Simulation summary

r2SCAN gives S_As at the Al core of the 90° Shockley partial dislocation in aluminum arsenide (AlAs) (space group F$\bar{4}$3m, no. 216) (Burgers vector 1/6⟨112⟩, line along ⟨110⟩, glide plane (111), core structure: glide set, with the double-period reconstruction, one defect per 16.1 Å of line) a nearest-neighbour distance of S in the bulk, charge state +1 of 2.47 Å and a Löwdin charge of S in the bulk, charge state +1 of -0.24 e.